Task: estimate the DFT-r2SCAN result for NbNaSe₂ (P6₃/mmc, no. 194).
Answer: volumetric mass density 5.57 g/cc and cohesive energy 4.34 eV atom⁻¹

Task: estimate the r2SCAN+rVV10 result for TlSbO₃ (P3̄1m, no. 162).
Answer: formation enthalpy -1.4 eV atom⁻¹